HSE06 on r2SCAN geometries predicts that an O atom (neighbours Ga at 1.79 Å (which has 3 O), Ga at 2.07 Å (5 O), In at 2.13 Å (4 O); 2.61 Å from the defect) at an O vacancy with one H 3.9 Å away (charge 0; as H on metal; the missing O was bonded to 1 In and 2 Ga; the metals nearest to the vacant site are Ga at 1.8 Å, In at 1.8 Å, Ga at 2.3 Å, In at 3.3 Å and Ga at 3.5 Å) in amorphous In-Ga-O with In:Ga = 1:5 (remark: a learned potential made the glass; this form is never the stable one in HSE06) has a net s spin on the atom (in its PAW sphere) of 0.002 electrons and a net p spin on the atom (in its PAW sphere) of 0.060 electrons.
r2SCAN+rVV10 predicts that a shorted capacitor of monoclinic (P21/c) ZrO2 (001) between O-ended IrO2(100) electrodes (8 cation planes thick, clamped to the polar phase's lattice, twofold axis a along the polar phase's long axis, rutile IrO2 strained to fit the film, single domain, at the narrower of its two interfaces) (remark: not checked against measurements; an electrode reconstructed; the film reconstructed here) has an areal density of contacts from the film's O to the electrode's Ir of 8.8 per nm², a shortest length of contacts from the film's O to the electrode's Ir of 1.95 Å, a mean length of contacts from the film's O to the electrode's Ir of 2.06 Å, an areal density of contacts from the film's Zr to the electrode's O of 10.0 per nm², a shortest length of contacts from the film's Zr to the electrode's O of 2.02 Å and a mean length of contacts from the film's Zr to the electrode's O of 2.23 Å.
LAK on r2SCAN geometries gives an In atom (with a share of the trapped electrons; neighbours O at 2.11, 2.15 and 2.17 Å; nearest metal In at 2.71 Å; 2.01 Å from the defect) at an O vacancy with one H 3.7 Å away (charge -1; as H on metal; the missing O was bonded to 2 In and 1 Ga; the metals nearest to the vacant site are In at 2.0 Å, In at 2.0 Å, In at 3.4 Å, In at 3.4 Å and In at 3.5 Å) in amorphous In-Ga-O with In:Ga = 3:1 (remark: such values missed their lab check, which had only other elements; a learned potential made the glass; metals trap two of the electrons, and in HSE06 such forms are almost never as stable as charge +1) a quadrupole coupling C_Q of ¹¹⁵In of -478 MHz and a field-gradient asymmetry η of 0.06.
r2SCAN+rVV10 predicts that adsorption of CO$_2$ on Ta-terminated θ-TaN(0001) (bare) (coverage 1.12 × 10¹⁴ cm⁻², molecular state) (remark: this method missed its lab check; the surface is metastable, as it has a lower form; at best metastable, as a reacted form is lower in r2SCAN+rVV10) has an adsorption energy (negative if bound) of -2.36 eV.
r2SCAN on r2SCAN+rVV10 geometries gives a Si atom (in C3H9O4Si; bonded to 2 O and C, and to O of the surface) of the adsorbed product of the step O-SiMe2(OMe)* + O3 → O-SiMe(OMe)(OOOMe)* (earlier: SiMe2(OMe)2 binds at O-H and loses OMe as MeOH) on α-cristobalite SiO$_2$ (101) with silanol number α$_{OH}$ = 4.9 nm⁻² (single silanols) (0.61 nm⁻² coverage) (remark: the product may have lower forms) a Bader charge of Si (ground state) of 3.09 e, a Bader charge of Si (with the core hole, counting its charge) of 2.98 e and an adsorbate's gain of Bader electrons with the core hole (which overstates the charge transfer) of 0.21.
r2SCAN+rVV10 gives Pca2₁ ZrO$_2$ with 3.12% Y on cation sites and 1.56% H on anion sites (cell and ions relaxed to zero stress, single Zr$_{31}$YO$_{63}$H SQS cell, single-domain state, 1 along the long axis, 3 along P measured from the fluorite phase) (remark: not checked against measurements) a piezoelectric constant e33 of -1.61 C/m², a piezoelectric constant e31 of -1.57 C/m², a piezoelectric constant e32 of -1.86 C/m², a piezoelectric constant e15 of -0.23 C/m² and a piezoelectric constant e24 of 0.70 C/m².
ωB97M-V//r2SCAN+rVV10 predicts that Si$_2$Cl$_6$ on fluorinated r-TiO$_2$(110) with terminal and bridging F densities of 5.2 and 5.2 nm⁻² (coverage 0.87 × 10¹⁴ cm⁻², molecular state) (remark: not checked against measurements; depends on the slab's thickness; the surface is metastable, as it has a lower form; at best metastable, as a reacted form is lower in r2SCAN+rVV10) has an adsorption energy (negative if bound) of -0.58 eV.
r²SCAN gives O diffusion along the coincidence interface of Ru(0001) with Si-terminated 3C-SiC(111) (domain-matched at 4:3 surface unit cells, 30° twist, SiC carrying strains of 1.4% and 1.4%) (remark: this method missed its lab check; an idealized interface) an activation energy including any defect formation (along [2-1-10]) of 1.76 eV, an activation energy including any defect formation (along [01-10]) of 1.76 eV, an activation energy in the easiest direction minus the bulk's of 0.62 eV and an activation energy in the easiest direction minus the bulk's, plus the segregation energy of -2.16 eV.